Simulation summary

RhAu8 (space group I4/mmm), (001) surface, 6.1 Å film | MACE-MPA-0 (machine-learned potential) | surface energy: 1.01 J m-2
Zr4Al (space group I4/m), (001) surface, 4.2 Å film | DFT (PBEsol) | surface energy: 1.56 J m-2
(11-20)-oriented trigonal intermetallic Pt3Pd2Zn4 surface (space group P-3m1), slab thickness = 8.5 Å | OFR2 (remark: doubtful: it includes the strain energy of another functional's geometry) | surface energy: 1.49 J m-2
(11-20)-oriented rhombohedral TaTiCN surface (space group R3m), slab thickness = 7.7 Å | optB88-vdW (remark: doubtful: it includes the strain energy of another functional's geometry) | surface energy: 3.34 J m-2
(11-20)-oriented hexagonal calcium platinum phosphide CaPtP surface (space group P63/mmc), slab thickness = 8.0 Å | hybrid DFT (HSE06) (remark: doubtful: it includes the strain energy of another functional's geometry) | surface energy: 1.22 J m-2
(110)-oriented orthorhombic intermetallic PtAu4Ag surface (space group Cmc21), slab thickness = 8.4 Å | HISS (remark: doubtful: it includes the strain energy of another functional's geometry) | surface energy: 1.17 J m-2
(0001)-oriented hexagonal tantalum telluride Ta3Te4 surface (space group P63/m), slab thickness = 8.9 Å | DFT (r2SCAN) | surface energy: 0.85 J m-2
(010)-oriented monoclinic intermetallic ScPd6Ga2 surface (space group C2/m), slab thickness = 6.7 Å | OFR2 (remark: doubtful: it includes the strain energy of another functional's geometry) | surface energy: 1.31 J m-2
(110)-oriented tetragonal beryllium hydride BeH2 surface (space group I-42d), slab thickness = 13.9 Å | DFT (r2SCAN) | surface energy: 0.95 J m-2
Sr2Rh3Sb4 (space group Fmmm), (110) surface, 10.3 Å film | vdW-DF3-opt2 (remark: doubtful: it includes the strain energy of another functional's geometry) | surface energy: 1.02 J m-2
(010)-oriented orthorhombic strontium lanthanum iridium germanide SrLaIr2Ge4 surface (space group Amm2), slab thickness = 6.6 Å | DFT (r2SCAN) | surface energy: 1.19 J m-2
(100)-oriented tetragonal lanthanum tin oxide LaSnO surface (space group P4/nmm), slab thickness = 8.1 Å | DFT (PBEsol) | surface energy: 0.70 J m-2
(10-10)-oriented hexagonal intermetallic La6In2Al surface (space group P-62m), slab thickness = 14.6 Å | HSE12s (remark: doubtful: it includes the strain energy of another functional's geometry) | surface energy: 0.84 J m-2
(010)-oriented orthorhombic intermetallic NbRhNi surface (space group Amm2), slab thickness = 3.6 Å | r²SCAN+rVV10 | surface energy: 2.84 J m-2
(001)-oriented orthorhombic uranium technetium carbide UTcC2 surface (space group Pnma), slab thickness = 11.0 Å | HSEsol (remark: doubtful: it includes the strain energy of another functional's geometry) | surface energy: 3.10 J m-2
(110)-oriented cubic iridium platinum silicide IrPtSi surface (space group F-43m), slab thickness = 8.0 Å | DFT (PBEsol) | surface energy: 2.33 J m-2